ωB97X-D3(BJ) predicts that gaseous OsBr2 (name: osmium dibromide) has a Hirshfeld charge on the Os atom of 0.30 e, a Hirshfeld charge on each Br atom of -0.15 e, a Hirshfeld spin population on the Os atom of 3.46 and a Hirshfeld spin population on each Br atom of 0.27.